Calculated properties

1. α-cristobalite SiO2(101) surface with 4.9 single silanol groups per nm², band of the symmetric N-C stretch of CH3 bonded to N (3 modes per cell) at the reacting site after the step Hf-O-H* + Hf(NMe2)4 → Hf-O-Hf(NMe2)3* + HNMe2 (earlier: HfCl4 binds at O-H and loses Cl as HCl, then H2O replaces the grafted group's Cl with OH, releasing HCl (three times)), 1.6 nm² supercell: r2SCAN+rVV10 (remark: such values missed their lab check in r2SCAN+rVV10; the product may have lower forms) intensity-weighted band center in the harmonic approximation 979 cm^-1, vibrational wavenumber in the harmonic approximation with hydrogen exchanged for deuterium 843 cm^-1